Computed values

Task: estimate the r2SCAN+rVV10//rev-vdW-DF2 result for NH3 adsorbed on Ru(10-15) (remark: the same calculation in rev-vdW-DF2 missed its lab check on binding energies).
Answer: harmonic free energy of adsorption at 10 Pa (200 °C) -0.37 eV, harmonic free energy of adsorption at 10 Pa (300 °C) -0.16 eV and harmonic free energy of adsorption at 10 Pa (400 °C) 0.05 eV

Task: estimate the optB88-vdW//rev-vdW-DF2 result for SiBr2(ads) on Si-terminated MoSi2(112), tetragonal phase (remark: the same calculation in rev-vdW-DF2 missed its lab check on binding energies).
Answer: harmonic free energy of adsorption at 10 Pa (200 °C) -0.84 eV, harmonic free energy of adsorption at 10 Pa (300 °C) -0.57 eV and harmonic free energy of adsorption at 10 Pa (400 °C) -0.31 eV

Task: estimate the r2SCAN+rVV10//rev-vdW-DF2 result for MoF6 adsorbed on Mo(110) (remark: the same calculation in rev-vdW-DF2 missed its lab check on binding energies; an adsorbed state has a lower form, perhaps behind a barrier).
Answer: harmonic free energy of adsorption at 10 Pa (200 °C) -2.23 eV, harmonic free energy of adsorption at 10 Pa (300 °C) -2.01 eV and harmonic free energy of adsorption at 10 Pa (400 °C) -1.78 eV

Task: estimate the optB88-vdW//rev-vdW-DF2 result for adsorbed SiCl3CH3 on Ir(111) (remark: the same calculation in rev-vdW-DF2 missed its lab check on binding energies).
Answer: harmonic free energy of adsorption at 10 Pa (200 °C) 0.58 eV, harmonic free energy of adsorption at 10 Pa (300 °C) 0.81 eV and harmonic free energy of adsorption at 10 Pa (400 °C) 1.05 eV